formula & space group & case & method & remark & result \\
\hline
AlH2(N(CH3)3)* → AlH(N(CH3)3)* + H* on Ir(111) & - & - & r2SCAN+rVV10//rev-vdW-DF2 & the same calculation in rev-vdW-DF2 missed its lab check & activation energy from the adsorbed reactant 0.17 eV \\
non-crystalline In–Ga–Zn oxide with [In]:[Ga]:[Zn] = 2:1:3 & - & O atom (neighbours Zn at 2.01 Å (which has 4 O), In at 2.18 Å (4 O), In at 2.22 Å (5 O), In at 2.25 Å (6 O); 3.3 Å from the defect) at an O vacancy (charge +1; the missing O was bonded to 2 In and 2 Zn; nearest metals Zn at 2.0 Å, In at 2.1 Å, In at 2.4 Å, Zn at 2.8 Å and In at 3.4 Å) & r²SCAN & a learned potential made the glass; it may ionize in a larger cell; this form is never the stable one in HSE06 & local s spin magnetization inside the PAW sphere 0.012 electrons; p contribution to the atom's net spin in its projector augmented-wave (PAW) sphere 0.051 electrons \\
GaAs & F-43m, no. 216 & Y substituting for Ga at an extrinsic stacking fault (ESF) on (111), q = 0 & PBEsol on rescaled r2SCAN geometries (VASP) & not checked against measurements & ΔE_seg (site adjacent to the fault plane, nearest position, negative = segregation favored) -0.120 eV \\
bare Pt(111) & - & full inhibitor layer of butanal (bound by butanal → C4H7O* + ½ H2), 1.67 nm² cell, 5.4 molecules per nm² & r2SCAN+rVV10 & - & widest opening diameter with the most weakly bound molecule removed 3.1 angstrom; van der Waals footprint of the molecules as a fraction of the surface area 0.99; maximum opening diameter 0.4 angstrom; average height of each molecule's highest atom above the surface 6.3 angstrom \\
amorphous In-Ga-Zn oxide (In:Ga:Zn = 3:1:2) & - & O atom (bonded to 2 In and 1 Zn; to 3 In and 1 Zn without the defect; 2.90 Å from the defect) at interstitial H (charge +1; as a hydroxyl; nearest metals In at 2.6 Å, In at 2.7 Å, In at 2.7 Å, Zn at 2.9 Å and Ga at 3.0 Å) & r²SCAN & such values missed their lab check; a learned potential made the glass; the structure isn't a minimum in HSE06 & ¹⁷O quadrupole coupling C_Q (eQV_zz/h) 4.51 MHz; quadrupolar asymmetry parameter η_Q 0.07 \\
amorphous In-Ga-Zn oxide (In:Ga:Zn = 2:2:1) & - & O atom (bonded to 1 In, 1 Ga and 1 Zn at 1.81 to 2.10 Å), defect-free, quenched sample 2 & HSE06 on r2SCAN geometries & such values missed their lab check; a learned potential made the glass; the sign means little, as η is near 1 & ¹⁷O quadrupole coupling C_Q (eQV_zz/h) -5.35 MHz \\
near-interface hydrogen interstitial in SiO2/Si(001) model 2 & - & 1.9 Å from interface 2 into the Si, q = +1: bonded to 2 Si, q = -1: bonded to 1 Si & HSE & one site in one model; this method missed its lab check & 0/-1 trap level above the valence band edge of amorphous SiO2 4.55 eV; energy from the 0/-1 transition level up to the amorphous SiO2 CBM 2.92 eV \\
non-crystalline In–Ga–Zn oxide with [In]:[Ga]:[Zn] = 1:3:2 & - & O atom (bonded to 2 Ga and 2 Zn; 2.23 Å from the defect) at an O vacancy holding one H (charge -1; as H on metal; the missing O was bonded to 1 Ga and 3 Zn; nearest metals Ga at 1.6 Å, Zn at 1.6 Å, Ga at 2.0 Å, Ga at 3.2 Å and Ga at 3.3 Å) & LAK on r2SCAN geometries & such values missed their lab check; a learned potential made the glass; it may ionize in a larger cell; metals trap two of the electrons, and in HSE06 such forms are almost never as stable as charge +1 & ¹⁷O quadrupole coupling C_Q (eQV_zz/h) 3.48 MHz \\
non-crystalline In–Ga–Zn oxide with [In]:[Ga]:[Zn] = 3:1:1 & - & O atom (bonded to 3 In; 2.07 Å from the defect) at interstitial H (charge +1; as a hydroxyl; nearest metals In at 2.6 Å, In at 2.7 Å, Zn at 2.9 Å, In at 2.9 Å and In at 3.1 Å) & HSE06 on r2SCAN geometries & such values missed their lab check; a learned potential made the glass & ¹⁷O quadrupole coupling C_Q (eQV_zz/h) 5.65 MHz \\
4H-SiC & - & iridium in an interstitial position, total magnetic moment 1 μB for q = +2 and 0 μB for q = +1, metastable configuration at q = +1 & HSE & one charge is never the lowest (negative U); a lower electronic state was found; other motions may carry the capture; such barriers missed their lab check, and real ones can be far lower & Marcus barrier for electron capture in charge state +2 0.25 eV \\
tetragonal (P42/nmc) ZrO2 with Er on 6.25% of the cation sites and compensating vacancies on 1.56% of the O sites & - & stress-free, one quasi-random Zr30Er2O63 cell & r2SCAN+rVV10 & - & ⟨Z*⟩ of Er 3.99 e; ⟨Z*⟩ of Zr 5.43 e; ⟨Z*⟩ of O -2.71 e \\
a-InGaO (In:Ga = 1:1) & - & O atom (bonded to 2 In and 1 Ga; 3.52 Å from the defect) at an O vacancy (charge 0; the missing O was bonded to 4 In; nearest metals In at 1.7 Å, In at 2.1 Å, In at 2.5 Å, In at 2.6 Å and Ga at 3.8 Å) & LAK on r2SCAN geometries & such values missed their lab check; a learned potential made the glass; includes a lasting rearrangement of the glass & ¹⁷O quadrupole coupling C_Q (eQV_zz/h) 5.35 MHz \\
hydrogenated amorphous silicon nitride (SiN:H) with 20% H (modelled as Si44N62H26) & - & reaction Si-H + H2 → Si-H + H2 of one molecule with one Si-H bond, at one 1.48 Å bond picked for a low transition state, with the attacked Si bonded to 1 H and 3 N, and the leaving H to 1 Si & rev-vdW-DF2 on r2SCAN+rVV10 geometries & the same calculation in r2SCAN+rVV10 missed its lab check on reaction energies; the glass is a bond-switching model; an exchange, so it measures only a rearrangement of the glass & reaction energy E_rxn (w.r.t. the isolated molecule and bare glass, by-product outgassed, negative if downhill) 0.00 eV \\
clean (111) surface of copper & - & surface Cu atom (bonded to H and 9 Cu, and to Si of the adsorbate; 0.1 Å above the adsorbate-free surface's top heavy atom; one of 2 alike) beside intact adsorbed SiH3(NiPr2), adsorbed at a surface density of 1.14 × 10¹⁴ per cm² & RPBE ΔSCF on r2SCAN+rVV10 geometries & its lab check passed, but had no case like this; at best metastable, as a reacted form is lower & Fermi-referenced Cu 2p3/2 XPS binding energy calibrated to a single measured peak 933.31 eV; binding energy offset of the copper 2p3/2 photoemission peak from the substrate's own peak 0.50 eV \\
oxygen interstitial (O_i) in low-density amorphous InGaZnO4, density 5.24 g/cc & - & at a site where it rests at charge 0 as a peroxide ion, with O bonded to Ga at 1.93 Å, Zn at 2.25 Å, In at 2.48 Å, and O bonded to Zn at 2.11 Å, In at 2.15 Å, Zn at 2.38 Å & r²SCAN & a learned potential made the glass; not checked against measurements, and a related check on crystals missed; one site in one model & (0/2-) transition level above the valence band 0.56 eV \\
methylated amorphous SiO2 as a model for SiOCH, with 2.8 Si–CH3 nm⁻² and 1.4 OH nm⁻² & - & reaction [C4H10O3Si]H* + Ru(EtCp)2 → [C4H10O3Si]Ru(EtCp)* + EtCpH (Ru(EtCp)2 = bis(ethylcyclopentadienyl)ruthenium) at a full inhibitor layer of butyltrihydroxysilane (bound by Si(nBu)(OH)3 → SiC4H11O3* + H*; 2.8 per nm²), less one molecule per cell,, 1.45 nm² surface unit cell, gas-phase pressure of 10 Pa & transition-state theory on optB88-vdW//r2SCAN+rVV10 & not checked against measurements; an unconfirmed saddle; one patch of a glass that a learned potential made; the slab may have a lower form; with estimated vibrations & k_B T² d ln k/dT for the reaction from the adsorbed state at 250 °C 1.52 eV; log k (base 10, k in s⁻¹) for the surface reaction from the adsorbed state at 250 °C -1.8; lg(k_rev/s⁻¹), T = 250 °C 9.4; base-10 logarithm of the reactive sticking coefficient, 250 °C -13.5 \\